Computed values

When Sr3PbMg2Mo2O12 (P42/n, No. 86) is calculated with DFT-PBEsol, the density is 6.12 g/cc and the signed distance to the hull of all other phases (positive above) is 22 meV per atom.
When LuCuZnAs2 (P3m1, No. 156) (temperature: 900, bands: hse06, carriers: electrons, doping: 19) is calculated with phonons at Γ and the response to a field (r2SCAN), the AMSET input static dielectric constant ε0 is 26.8 and the effective polar optical phonon energy is 24 meV.
We ran r2SCAN+rVV10 on NaLiZnGeSe4 (I-4, No. 82) and found that its heat of formation is -0.88 eV per atom.
We ran r2SCAN+U on MgVO3 (Pnma) and found that its net magnetic moment μ is 0.00 μB/atom.
We ran r2SCAN+U on Ni6PtO8 (Fm-3m, No. 225) and found that its maximum on-site magnetic moment is 1.67 Bohr magnetons, its spontaneous magnetization is 0.00 T and its energy of the lowest non-ferromagnetic order relative to the ferromagnetic state is -97 meV per magnetic atom.
We ran Boltzmann equation in PET-OMat, on a structure that the potential relaxed and DFT didn't on Li2HfTiIr2GeSi (P-4m2, No. 115) (temperature: 300) and found that its isotropic average of the lattice thermal conductivity κl at 300 K from MLP-based BTE calculations is 11.67 W m⁻¹ K⁻¹, its maximum directional lattice thermal conductivity κ_lat at T = 300 K (BTE with MLIP force constants) is 11.81 W m⁻¹ K⁻¹, its lattice thermal conductivity along the least conductive direction at 300 K (BTE, machine-learned potential) is 11.39 W m⁻¹ K⁻¹, its highest-to-lowest directional ratio of lattice thermal conductivity κl at 300 K obtained by solving the BTE with a machine learning potential (MLP) is 1.04, its mean lattice contribution to the thermal conductivity at 300 K with all elements monoisotopic (Boltzmann equation, machine-learnt potential) is 11.86 W m⁻¹ K⁻¹ and its phonon ⟨Γ/ω⟩ at 300 K (MLIP, BTE) is 0.63 %.
When Ca4MnGe (P4/nmm, No. 129) (double counting: fixed, kelvin: 600, wavelength: 555) is calculated with r2SCAN+DMFT at 600 K with a fixed double counting, the energy gap of the paramagnetic phase in the DMFT optical-response calculation is 0.0 eV.
When CrH2 (R-3m, No. 166) is calculated with HSE06+D3, the heat of formation is 0.01 eV per atom.
When TiNbMo2N2 (P4mm, No. 99) is calculated with DFT-r2SCAN, the density is 8.24 g/cc, the signed distance to the hull of all other phases (positive above) is 60 meV per atom and the total DOS at the Fermi energy is 0.33 per eV per atom.
We ran linear response in r2SCAN on Ti5C4H (I4/m, No. 87) (spin-orbit: if heavy) and found that its electron-phonon mass enhancement parameter λ is 0.42.
We ran DFT-r2SCAN on Mg3Sc4O8 (R-3m, No. 166) and found that its bulk modulus B is 148 GPa.
When TiNb2O (P21/m, No. 11) is calculated with r2SCAN+rVV10, the atomic volume is 14.2 Å³/atom.